Calculated properties

Calculations on the B step (close-packed, with a triangular microfacet) on the (111) surface of Co in Fm-3m (unreconstructed, one layer high, from the vicinal (553) surface with terraces 9.2 Å wide) with RPBE on rescaled PBEsol geometries (remark: such dipoles came out smaller than the few measured ones) yield a step dipole moment per period (positive if it lowers the work function) of 0.198 D.